Calculated properties

Q: What does r²SCAN give for MoCr2MnAl2 (P4mm)?
A: The mean Mo Bader volume is 19.2 Å3, the mean Cr Bader volume is 14.3 Å3, the mean Mn Bader volume is 13.7 Å3 and the mean Al Bader volume is 11.1 Å3.

Task: estimate the r2SCAN+U result for Co2O24P6Ti3W (R3, #146).
Answer: mean Co Bader volume 10.9 Å3, mean Ti Bader volume 7.2 Å3, mean W Bader volume 12.9 Å3, mean P Bader volume 2.8 Å3 and mean O Bader volume 15.2 Å3

Task: estimate the r2SCAN+rVV10 result for C4H4BrN2O3Rb (P21/c).
Answer: mean Rb Bader volume 27.1 Å3, mean C Bader volume 5.8 Å3, mean O Bader volume 18.4 Å3, mean N Bader volume 13.7 Å3, mean H Bader volume 4.0 Å3 and mean Br Bader volume 41.1 Å3

Task: estimate the r2SCAN+rVV10 result for C5H6ClN3O (Pnma, #62).
Answer: mean C Bader volume 7.0 Å3, mean H Bader volume 6.5 Å3, mean O Bader volume 15.1 Å3, mean N Bader volume 14.7 Å3 and mean Cl Bader volume 29.4 Å3

Q: What does r²SCAN give for the Ca-Co-Ga compound Ca2Co3Ga9 (C2/c, #15)?
A: The mean Ca Bader volume is 12.7 Å3, the mean Co Bader volume is 14.8 Å3 and the mean Ga Bader volume is 16.6 Å3.

Q: What does r²SCAN give for the Ba-Au-Al compound Ba2Au7Al12 (P-6, #174)?
A: The mean Ba Bader volume is 24.3 Å3, the mean Au Bader volume is 34.2 Å3 and the mean Al Bader volume is 9.6 Å3.

Q: What does r2SCAN+rVV10 give for the potassium silver telluride KAg3Te2 (C2/m, #12)?
A: The mean K Bader volume is 22.7 Å3, the mean Ag Bader volume is 20.3 Å3 and the mean Te Bader volume is 39.4 Å3.

Task: estimate the r²SCAN result for the calcium vanadium antimonide CaV3Sb4 (Fmmm, #69).
Answer: mean Ca Bader volume 14.4 Å3, mean V Bader volume 12.6 Å3 and mean Sb Bader volume 30.1 Å3